monoclinic SrMgO₄ (P2₁/c) / MACE-MPA-0 (machine-learned potential) / modulus of rigidity (Hill average) 36.50 GPa / VRH Young's modulus 97.67 GPa / largest normal-mode wavenumber at the simulation cell's Brillouin-zone center 871.2 cm⁻¹ / Voigt-Reuss-Hill Poisson ratio ν_VRH 0.338 / polycrystalline longitudinal sound velocity 6.196 km/s / transverse elastic wave velocity in the polycrystal 3.066 km/s
orthorhombic Cu₂BiSbS₄ (Pmn2₁) / PET-OMAD-S (machine-learned potential) / modulus of rigidity (Hill average) 25.35 GPa / VRH Young's modulus 66.29 GPa / largest normal-mode wavenumber at the simulation cell's Brillouin-zone center 333.6 cm⁻¹ / mixing energy relative to CuBiS₂ and CuSbS₂ in the Pnma structure 1.230 meV per atom / Voigt-Reuss-Hill Poisson ratio ν_VRH 0.307 / polycrystalline longitudinal sound velocity 3.926 km/s
tetragonal ZnInGaTe₄ (I-4) / PET-OMAD-S (machine-learned potential) / modulus of rigidity (Hill average) 19.36 GPa / VRH Young's modulus 49.15 GPa / C11 54.35 GPa / C12 31.50 GPa / C13 25.48 GPa / C33 48.24 GPa
TaNb6N7 (P-6m2) / PBE (remark: doubtful) / modulus of rigidity (Hill average) 223.5 GPa / VRH Young's modulus 543.6 GPa / C11 589.9 GPa / C12 196.4 GPa / C13 132.9 GPa / C33 776.8 GPa
YAlO3 (R32) / PBEsol / modulus of rigidity (Hill average) 78.44 GPa / VRH Young's modulus 205.8 GPa / C11 323.7 GPa / C12 154.6 GPa
monoclinic Al₄As₂PSb (Pm) / PET-MAD-S 1.6 (machine-learned potential) / modulus of rigidity (Hill average) 37.01 GPa / VRH Young's modulus 93.22 GPa / largest normal-mode wavenumber at the simulation cell's Brillouin-zone center 397.3 cm⁻¹ / mixing energy relative to Al₄As₃Sb and Al₄P₃Sb in the Amm2 structure 1.871 meV per atom / Voigt-Reuss-Hill Poisson ratio ν_VRH 0.259 / Vickers hardness (empirical model) 5.589 GPa
tetragonal HfTiSiGeO₈ (I-4m2) / MACE-MPA-0 (machine-learned potential) / modulus of rigidity (Hill average) 70.38 GPa / VRH Young's modulus 189.6 GPa / C11 291.2 GPa / C12 169.2 GPa / C13 139.4 GPa / C33 390.4 GPa
Sc2TaNbO8 (P2) / MACE-MPA-0 (machine-learned potential) / modulus of rigidity (Hill average) 65.40 GPa / VRH Young's modulus 173.0 GPa / largest normal-mode wavenumber at the simulation cell's Brillouin-zone center 789.7 cm⁻¹ / mixing energy relative to ScTaO₄ and ScNbO₄ in the P2/c structure -0.610 meV per atom / Voigt-Reuss-Hill Poisson ratio ν_VRH 0.322 / polycrystalline longitudinal sound velocity 6.638 km/s
fergusonite lanthanum niobate / r2SCAN / modulus of rigidity (Hill average) 38.67 GPa / VRH Young's modulus 103.0 GPa / Voigt-Reuss-Hill Poisson ratio ν_VRH 0.331 / polycrystalline longitudinal sound velocity 5.116 km/s / transverse elastic wave velocity in the polycrystal 2.570 km/s / θ_D from elastic constants 356.2 K
orthorhombic Co₂Ni₂PtCuAl₆ (Pmm2) / PET-OMat-S (machine-learned potential) / modulus of rigidity (Hill average) 67.73 GPa / VRH Young's modulus 177.5 GPa / largest normal-mode wavenumber at the simulation cell's Brillouin-zone center 361.3 cm⁻¹ / mixing energy relative to Co₂Ni₃CuAl₆ and Co₂Pt₃CuAl₆ in the Pmm2 structure 9.459 meV per atom
hexagonal Zr₄AlPb (P-6m2) / EAM (force field) / modulus of rigidity (Hill average) 11.47 GPa / VRH Young's modulus 33.19 GPa / C11 126.7 GPa / C12 110.2 GPa / C13 72.94 GPa / C33 164.3 GPa
rhombohedral Zn₂NCl (R3m) / PBE+D3(BJ) / modulus of rigidity (Hill average) 16.64 GPa / VRH Young's modulus 44.83 GPa / C11 138.2 GPa / C12 65.47 GPa / C13 13.93 GPa / C33 51.77 GPa
rhombohedral GaAl₄As₃Sb₂ (R3m) / PET-OMat-S (machine-learned potential) / modulus of rigidity (Hill average) 33.51 GPa / VRH Young's modulus 84.10 GPa
ZrGeSi4N8 (Pm) / GFN1-xTB (tight binding) / modulus of rigidity (Hill average) 48.84 GPa / VRH Young's modulus 129.8 GPa / largest normal-mode wavenumber at the simulation cell's Brillouin-zone center 996.5 cm⁻¹ / Voigt-Reuss-Hill Poisson ratio ν_VRH 0.329 / polycrystalline longitudinal sound velocity 7.050 km/s / transverse elastic wave velocity in the polycrystal 3.562 km/s
monoclinic HgZn₇SeS₇ (Pm) / SevenNet-l3i5 (machine-learned potential) / modulus of rigidity (Hill average) 25.17 GPa / VRH Young's modulus 66.70 GPa / largest normal-mode wavenumber at the simulation cell's Brillouin-zone center 311.1 cm⁻¹ / mixing energy relative to HgZn₇S₈ and HgZn₇Se₈ in the Pm structure 3.949 meV per atom
NaH (Fm-3m) / r2SCAN+D3(BJ) / modulus of rigidity (Hill average) 23.54 GPa / VRH Young's modulus 54.37 GPa / C11 55.66 GPa / C12 11.53 GPa / C44 24.58 GPa / Voigt-Reuss-Hill Poisson ratio ν_VRH 0.155
orthorhombic BaSrTiNbO₆ (Pmmm) / SevenNet-0 (machine-learned potential) / modulus of rigidity (Hill average) 78.76 GPa / VRH Young's modulus 202.9 GPa / largest normal-mode wavenumber at the simulation cell's Brillouin-zone center 577.9 cm⁻¹ / mixing energy relative to Sr₂TiNbO₆ and Ba₂TiNbO₆ in the P4/mmm structure 2.143 meV per atom
cubic ordered HgSe₀.₇₅S₀.₂₅ (P-43m) / LDA (remark: doubtful) / modulus of rigidity (Hill average) 12.36 GPa / VRH Young's modulus 34.68 GPa / Voigt-Reuss-Hill Poisson ratio ν_VRH 0.403 / polycrystalline longitudinal sound velocity 3.060 km/s / transverse elastic wave velocity in the polycrystal 1.232 km/s / θ_D from elastic constants 137.9 K
monoclinic BiSbTe₃ (P2/m) / PET-OMat-S+D3(BJ) (machine-learned potential) / modulus of rigidity (Hill average) 16.43 GPa / VRH Young's modulus 42.78 GPa / Voigt-Reuss-Hill Poisson ratio ν_VRH 0.302
cubic Sn₄GeC₃ (P-43m) / PBEsol / modulus of rigidity (Hill average) 54.77 GPa / VRH Young's modulus 139.4 GPa / largest normal-mode wavenumber at the simulation cell's Brillouin-zone center 520.9 cm⁻¹ / mixing energy relative to SnC and SnGe in the F-43m structure 220.3 meV per atom
zinc blende Sn₀.₅Si₀.₅ / r2SCAN / modulus of rigidity (Hill average) 41.10 GPa / VRH Young's modulus 101.6 GPa / mixing enthalpy (reference states: Si and Sn, both in space group Fd-3m) 161.1 meV per atom / Voigt-Reuss-Hill Poisson ratio ν_VRH 0.236 / polycrystalline longitudinal sound velocity 5.171 km/s / transverse elastic wave velocity in the polycrystal 3.038 km/s
rhombohedral ScInAl₂O₆ (R3) / SevenNet-0 (machine-learned potential) / modulus of rigidity (Hill average) 86.48 GPa / VRH Young's modulus 222.0 GPa / largest normal-mode wavenumber at the simulation cell's Brillouin-zone center 665.7 cm⁻¹ / mixing energy relative to ScAlO₃ and InAlO₃ in the R3c structure 6.534 meV per atom / Voigt-Reuss-Hill Poisson ratio ν_VRH 0.283 / polycrystalline longitudinal sound velocity 7.577 km/s
cubic ordered Sc₀.₂₅Al₀.₇₅N (Pm-3m) / SevenNet-0 (machine-learned potential) / modulus of rigidity (Hill average) 167.2 GPa / VRH Young's modulus 423.2 GPa / mixing energy relative to ScN and AlN in the Fm-3m structure 156.0 meV per atom / Voigt-Reuss-Hill Poisson ratio ν_VRH 0.265 / polycrystalline longitudinal sound velocity 11.35 km/s / transverse elastic wave velocity in the polycrystal 6.416 km/s
BaSrZrTiO6 (Pmmm) / SevenNet-0 (machine-learned potential) / modulus of rigidity (Hill average) 84.66 GPa / VRH Young's modulus 216.0 GPa / largest normal-mode wavenumber at the simulation cell's Brillouin-zone center 759.5 cm⁻¹